Computed values

NaCoGe2O6 (Cm) by HSE → calculated band gap 4.97 eV